Computed values

With rev-vdW-DF2, we obtain for NH$_3$* → NH$_2$* + H* on Mo(110) already carrying 10.7 × 10¹⁴ F adatoms/cm² (lateral cell area: 1.12 nm²) (remark: this method missed its lab check on clean surfaces' barriers; the layer has a lower arrangement that the search missed; the barrier may be too high, as the path starts above the reactants' lowest state; any barrier to entering the layer is left out) a saddle-point energy with respect to the gaseous reactant of -0.36 eV.
Calculations on the reaction Ir(C2H5)F5* → IrF5* + C2H5* on Al/Ir-terminated IrAl(110) with harmonic transition-state theory on rev-vdW-DF2 (remark: this method missed its lab check on barriers; only an estimate, as no saddle converged) yield a decadic logarithm of the forward rate coefficient in s⁻¹ at 200 °C of 6.4, a decadic logarithm of the forward rate coefficient in s⁻¹ at 300 °C of 7.8, a decadic logarithm of the forward rate coefficient in s⁻¹ at 400 °C of 8.7 and a log10 of the backward rate constant in site⁻¹ s⁻¹ at 300 °C and unit coverages of -2.1.